DFT results

When an In atom (bonded to 6 O; to 5 O without the defect; 2.57 Å from the defect) at interstitial H (charge +1; as a hydroxyl; nearest metals In at 2.6 Å, In at 2.6 Å, Ga at 2.8 Å, Zn at 3.4 Å and In at 3.5 Å) in reduced-density amorphous InGaZnO4 (ρ = 4.75 g cm⁻³) is calculated with HSE06 on r2SCAN geometries (remark: such values missed their lab check, which had only other elements; a learned potential made the glass), the ¹¹⁵In quadrupolar coupling constant C_Q is 155 MHz.